DFT results

Cs₃DyY₂Se₆ (space group C2/m, No. 12) was studied in r2SCAN+rVV10, where its nearest-neighbour Dy–Se distance equals 2.88 Å, its nearest-neighbour Y–Se distance equals 2.89 Å and its nearest-neighbour Cs–Se distance equals 3.56 Å.